Calculations on the band of the O-H stretch of weakly hydrogen-bonded OH bonded to Si (the lower in wavenumber of 2 such; 4 modes per cell) on SiO<sub>2</sub>(101) (α-cristobalite, 4.9 single silanols/nm²) (1.6 nm² surface cell) with r2SCAN+rVV10 (remark: not checked against measurements) yield an infrared intensity (per cell, field normal to the surface) of 74 km/mol.